First-principles data

1. Si0.5Ge0.5 contacted by amorphous Ti0.50(Si,Ge)0.50 (sample 22) with P in place of Ge at site 3 of plane 5 (neighboring atoms: 2 Ge, 2 Si): HSE06+SOC segregation energy with respect to a bulk site -0.44 eV, electron SBH shift -0.890 eV
2. As dopant occupying void site 1, surrounded by 1 Ti, 3 Ge and 4 Si atoms, in the film of amorphous-Ti0.50(Si,Ge)0.50-on-Si0.5Ge0.5 contact sample 14: r²SCAN (our DFT code, on VASP's structure, k points: 4) segregation energy with respect to a bulk site 0.12 eV, electron SBH shift 0.029 eV
3. substitutional B on Si site 8 (7 Ti and 1 Si neighbors) in the film of the amorphous Ti0.50Si0.50/Si contact (sample 1): HSE06 (our DFT code, unrelaxed, k points: 2) segregation energy with respect to a bulk site -1.45 eV, electron SBH shift 0.027 eV
4. P substituting for Si in atomic layer 2 of the interface between amorphous Ti0.50Si0.50 and Si (site 2, coordinated by 1 Ti and 4 Si, sample 7): r²SCAN (our DFT code, unrelaxed, k points: 4) segregation energy with respect to a bulk site -0.56 eV, electron SBH shift -0.230 eV
5. Ga substituting for Si in atomic layer 1 of the interface between amorphous Ti0.50Si0.50 and Si (site 1, coordinated by 1 Ti and 4 Si, sample 23): HSE06 (VASP, unrelaxed) segregation energy with respect to a bulk site -1.10 eV, electron SBH shift 0.238 eV